{"compound": "ScKCs2F6", "space_group": "Fm-3m, No. 225", "method": "r²SCAN, of the electrons alone, at long wavelengths", "refractive index": 1.490, "birefringence": 0.000}